Crystal	Space group	System	Method	Result
Pb2ZrSnO6	P4/mmm	on the lattice of Pb2TiSnO6	GGA-PBE	calculated minimum vertical band gap 2.537 eV
InGaS2	R3m	-	GGA-PBE	harmonic mean of the directional hole effective masses 0.297 m_e